compound, space group, case, measured, functional, work function [eV]
ScPtAl, Pnma, (112) surface, -, r²SCAN, 4.12
In2Sn(11-1), No. 12, -, -, r2SCAN+rVV10, 4.00
Ca2Ge2Pb(301), No. 127, -, -, r²SCAN, 3.50
MgPPt5(001), No. 123, -, -, r²SCAN, 5.38
Hf2N3Sc(131), No. 12, -, -, r2SCAN+rVV10, 1.96
MoNb6Ru(12-38), No. 166, -, -, r2SCAN+rVV10, 3.90
Nb4Pd5(301), No. 139, -, -, r²SCAN, 4.66
Ag5Zn4Al, P4/mmm, (110) surface, -, r²SCAN, 4.64
C15 Cr2Ti(211), -, spin polarization neglected, -, r²SCAN, 3.94
Nb4Ru(02-21), No. 166, -, -, r²SCAN, 3.74
bcc Fe(411), -, -, Fe (Im-3m): work function = 4.31 eV (recommended value for pure surface), r²SCAN, 3.82
Co6Ga3GeMn6(11-26), No. 166, -, -, r²SCAN, 4.24
SbTl(10-10), No. 186, -, -, r²SCAN, 4.51
Fe3GaC, Pm-3m, (01-12) surface, -, r²SCAN, 4.40
AgGa2Sc3(10-10), No. 164, -, -, r²SCAN, 3.55
Sc4InN3, P63/mmc, (10-12) surface, -, r²SCAN, 3.07